DFT results

At the PBEsol level, P1 S4 Sb3 Tl4 (space group Cm, no. 8) shows a mean distance from the Tl site to its 4 nearest neighbours of 2.991 Å.